Simulation summary

According to r2SCAN+rVV10, tetragonal La3PN5 (I4/mcm) has a calculated density of 6.68 g cm⁻³, a formation energy with respect to competing phases of -43 meV per atom, a cohesive energy (E_coh) of 5.94 eV atom⁻¹ and a D(EF) of 0.32 per eV per atom.

According to rev-vdW-DF2, orthorhombic Bi2SeS2 (Pnma) has a calculated density of 7.02 g cm⁻³ and a formation energy with respect to competing phases of 18 meV per atom.

At the r²SCAN level, orthorhombic Mg2AsN3 (Cmc21) shows a calculated density of 3.83 g cm⁻³, a formation energy with respect to competing phases of -139 meV per atom and a cohesive energy (E_coh) of 4.10 eV atom⁻¹.

According to r²SCAN, orthorhombic Tl2Sr2O5 (Ima2) has a calculated density of 7.35 g cm⁻³, a formation energy with respect to competing phases of 49 meV per atom and a cohesive energy (E_coh) of 4.22 eV atom⁻¹.

According to r²SCAN, orthorhombic SrTeS3 (Pna21) has a calculated density of 3.76 g cm⁻³, a formation energy with respect to competing phases of 13 meV per atom and a cohesive energy (E_coh) of 3.58 eV atom⁻¹.

At the r²SCAN level, Ba2MgO3 (Fddd) shows a calculated density of 5.38 g cm⁻³, a formation energy with respect to competing phases of 288 meV per atom and a cohesive energy (E_coh) of 4.93 eV atom⁻¹.

At the r²SCAN level, zinc-blende GeSi (F-43m) shows a calculated density of 3.92 g cm⁻³, a formation energy with respect to competing phases of 14 meV per atom and a cohesive energy (E_coh) of 4.26 eV atom⁻¹.

According to r²SCAN, monoclinic Ca2TiTaO6 (P21/m) has a calculated density of 5.71 g cm⁻³, a formation energy with respect to competing phases of 8 meV per atom, a cohesive energy (E_coh) of 6.70 eV atom⁻¹ and a D(EF) of 0.19 per eV per atom.

At the r²SCAN level, tetragonal BiCuOS (P4/nmm) shows a calculated density of 8.29 g cm⁻³, a formation energy with respect to competing phases of -27 meV per atom and a cohesive energy (E_coh) of 3.76 eV atom⁻¹.

According to r2SCAN+U, orthorhombic CoSn2O5 (Cmcm) has a calculated density of 5.98 g cm⁻³.

According to r2SCAN+rVV10, monoclinic LaBi5O9 (Cm) has a calculated density of 8.89 g cm⁻³, a formation energy with respect to competing phases of 73 meV per atom and a cohesive energy (E_coh) of 4.54 eV atom⁻¹.

According to r²SCAN, Sc5As4Te (P63/mmc) has a calculated density of 5.05 g cm⁻³, a formation energy with respect to competing phases of 4 meV per atom, a cohesive energy (E_coh) of 4.97 eV atom⁻¹ and a D(EF) of 0.26 per eV per atom.